crystal; space group; functional; calculated band gap [eV]
MgZn2Te3; Imm2, no. 44; HSE06 hybrid DFT; 2.46
NaAgCl2; P-4m2, no. 115; B3PW91; 4.28